Calculated properties

crystal & case & theory & remark & result \\
\hline
Ge-doped rutile TiO$_{2}$ (1 Ge replacing Ti in 8 formula units) & coherent (110) epilayer on SnO$_{2}$ substrate, SG P1 & r²SCAN+rVV10 & not checked against measurements; for one orientation of the dopants & effective coordination number (ECN) of germanium 6; largest germanium shift from the ideal position 0.12 Å; largest oxygen shift from the ideal position 0.22 Å \\
monoclinic (P21/c) Hf0.5Zr0.5O2 with Al on 6.25% of the cation sites, Ge on 3.12% of the cation sites and compensating vacancies on 1.56% of the O sites & stress-free, one quasi-random Zr15Hf14Al2GeO63 cell & r²SCAN+rVV10 & - & effective CN of Ge 5.5; average bond distance of Ge to its bonded neighbors 1.907 Å; effective CN of O 3.3; average bond distance of O to its bonded neighbors 2.099 Å \\
P42/nmc tetragonal HfO$_{2}$ containing 25% germanium on the metal sites & σ = 0, single SQS configuration, Hf$_{24}$Ge$_{8}$O$_{64}$ & r²SCAN+rVV10 & the tetragonal cell is distorted, and is tetragonal only on average & effective CN of Ge 4.8; average bond distance of Ge to its bonded neighbors 1.853 Å; effective CN of Hf 6.2; average bond distance of Hf to its bonded neighbors 2.105 Å; effective CN of O 2.7; average bond distance of O to its bonded neighbors 2.014 Å \\
Ge-doped monoclinic ZrO$_{2}$ (P21/c) with 6.25% of cation sites substituted & Zr$_{30}$Ge$_{2}$O$_{64}$ SQS supercell, one configuration, matched to the polar phase's (001) plane at 0% biaxial strain, own lowest-energy orientation & r²SCAN+rVV10 & - & effective CN of Ge 5.6; average bond distance of Ge to its bonded neighbors 1.930 Å; effective CN of Zr 6.6; average bond distance of Zr to its bonded neighbors 2.140 Å; effective CN of O 3.3; average bond distance of O to its bonded neighbors 2.123 Å \\